First-principles data

compound; system; functional; remark; pK_a at 25 °C
the aqueous equilibrium [MoO2(HPO4)(OH)(H2O)2]⁻ ⇌ [MoO3(HPO4)]²⁻ + 2 H2O + H⁺; ligand, in any protonation state: phosphate; LC-ωPBE-D3(BJ)/SMD//B3LYP-D4 with no outer waters and a literature proton hydration energy; "the same calculation in ωB97M-V/SMD missed its lab check; the method's mean absolute error on like measurements is 4.1 log units"; 2.5
formation of neutral [Ru(C3H2O4)(H2O)4] and H⁺ from the [Ru(C3H3O4)(H2O)4]⁺ cation in water; ligand, in any protonation state: malonate; PBE0-D3(BJ)/SMD//B3LYP-D4 with 12 explicit outer waters; "the same calculation in ωB97M-V/SMD missed its lab check; the method's mean absolute error on like measurements is 2.2 log units"; 0.8